Computed values

breakdown of CH3OH* into CH3* and OH* on an Ru(0001) surface carrying a preadsorbed O layer of 11.8 atoms per nm², simulation cell of 1.02 nm² in the surface plane by rev-vdW-DF2 (remark: the barrier may be too high, as the path starts above the reactants' lowest state) → transition-state C–O bond length for the bond being broken 2.10 Å, transition-state imaginary-mode wavenumber with immobile slab atoms, sign dropped 502 cm⁻¹, net adsorbate charge at the transition state from Bader analysis -0.14 e, E_ZPE(TS) − E_ZPE(IS) -0.17 eV
reaction CO* → C* + O* on Si-terminated ZrSi2(021) (axes c < a < b) by rev-vdW-DF2 → transition-state C–O bond length for the bond being broken 1.86 Å, transition-state imaginary-mode wavenumber with immobile slab atoms, sign dropped 410 cm⁻¹, net adsorbate charge at the transition state from Bader analysis -2.84 e, E_ZPE(TS) − E_ZPE(IS) -0.06 eV
CH2CO* dissociation to CH2C* + O* at the (100) surface of iridium by rev-vdW-DF2 → transition-state C–O bond length for the bond being broken 2.06 Å, transition-state imaginary-mode wavenumber with immobile slab atoms, sign dropped 396 cm⁻¹, net adsorbate charge at the transition state from Bader analysis -0.83 e, E_ZPE(TS) − E_ZPE(IS) -0.07 eV